DFT results

When Cu2CdGeSeTe3 (Cm) (+1.5% isotropic strain within the (001) plane) is calculated with MACE-MPA-0 (machine-learned potential), the cell volume per atom is 28.6 Å3/atom.
We ran MACE-MPA-0 (machine-learned potential) on Ba2SrZr3O9 (P3m1) and found that its formation energy is -3.37 eV/atom.
We ran LDA on IrWO5 (I4mm) (remark: doubtful: a missing or small moment may come from starting with too little spin, or none) and found that its density of states within about 0.2 eV of the Fermi energy is 0.613 states/eV per atom and its maximum site-projected spin moment is 0.000 μB.
When Hf2Ti2C (P-3m1) is calculated with MACE-MPA-0 (machine-learned potential), the formation energy is -0.34 eV/atom.